r²SCAN gives tetragonal NdRu4B4 [I4_1/acd] (remark: 4f levels left out) a calculated energy band gap of 0.00 eV.
HSE06 gives Er<sub>2</sub>Co(SO<sub>4</sub>)<sub>2</sub>(TeO<sub>3</sub>)<sub>2</sub> [P-1, triclinic] (remark: 4f levels left out) a calculated energy band gap of 4.76 eV.
HSE06 gives Li<sub>2</sub>AgBr<sub>3</sub> [Imm2, orthorhombic] a calculated energy band gap of 4.19 eV.
HSE06 gives GaVO<sub>2</sub> [C2/m, monoclinic] a calculated energy band gap of 0.00 eV.